amorphous Ga-Zn mixed oxide with a molar Ga-to-Zn ratio of 1:1, O atom (bonded to 1 Ga and 2 Zn at 1.84 to 1.99 Å), defect-free, quenched sample 3 by LAK on r2SCAN geometries (remark: such values missed their lab check; a learned potential made the glass) => ¹⁷O quadrupolar coupling constant C_Q 4.10 MHz
amorphous Ga-Zn oxide (Ga:Zn = 2:1), O atom (bonded to 2 Ga; 3.01 Å from the defect) at interstitial H (charge -1; as H on metal; nearest metals Ga at 1.6 Å, Ga at 2.7 Å, Zn at 3.0 Å, Zn at 3.0 Å and Ga at 3.1 Å) by LAK on r2SCAN geometries (remark: such values missed their lab check; a learned potential made the glass; usually not the lowest form at this charge) => ¹⁷O quadrupolar coupling constant C_Q 4.92 MHz